| Compound | Space group | Case | Method | Surface energy γ [J/m2] |
|---|---|---|---|---|
| (131) ThHfZrN4 surface | Cmc2_1 | - | DFT (r2SCAN) | 1.49 |
| (010) MnAl2B surface | Cmcm | - | DFT (r2SCAN) | 1.10 |
| (10-1) SrRu3O6 surface | C2/m | - | DFT (r2SCAN) | 1.07 |
| (110) MgB2C2 surface | Pmc2_1 | - | DFT (r2SCAN) | 1.47 |
| (010) BaTiN2 surface | Pbca | - | DFT (r2SCAN) | 1.39 |
| (13-1) BeGaB3O7 surface | C2/m | - | DFT (r2SCAN) | 1.27 |
| (102) InSeS surface | P2_1/c | - | r²SCAN+rVV10 | 0.48 |
| (310) Ba4LaSbSe4 surface | I4/m | - | DFT (r2SCAN) | 0.36 |
| MgMo2Si2 | P4/mbm | (100) surface | DFT (r2SCAN) | 2.20 |
| (10-1) CrTa12O33 surface | C2 | without spin polarization | DFT (r2SCAN) | 1.01 |
| CuSeO4 | P-1 | (001) surface | DFT (r2SCAN) | 0.09 |
| (102) WCoSi surface | Ama2 | without spin polarization | DFT (r2SCAN) | 3.10 |